DFT results

| Crystal | Space group | System | experiment | Method | Remark | Result |
|---|---|---|---|---|---|---|
| tetragonal PbTiO3 | P4mm | -1.2% biaxial strain in the (001) plane | unstrained PbTiO3 (P4mm): electronic permittivity 6.25, refractive index 2.6977 (at 589 nm) | PBEsol | - | wavenumber of the lowest-lying optical phonon at the Brillouin zone centre (negative if imaginary) 98.47 cm^-1; mean electronic dielectric constant ε∞ 6.871; isotropically averaged refractive index n(λ → ∞) 2.621; double refraction (ne − no) -0.104 |
| t-hafnium oxide | - | -3.6% biaxial strain parallel to (001), zero out-of-plane strain | unstrained HfO2 (phase not stated): electronic permittivity 4 (from refractive index squared) | PBEsol | - | wavenumber of the lowest-lying optical phonon at the Brillouin zone centre (negative if imaginary) 122.8 cm^-1; mean electronic dielectric constant ε∞ 5.175 |
| Ni2SeO | P4/mmm | - | - | PW91 | doubtful | wavenumber of the lowest-lying optical phonon at the Brillouin zone centre (negative if imaginary) -189.9 cm^-1 |
| Al5P2As3 | R3m | - | - | r2SCAN | - | wavenumber of the lowest-lying optical phonon at the Brillouin zone centre (negative if imaginary) 60.56 cm^-1 |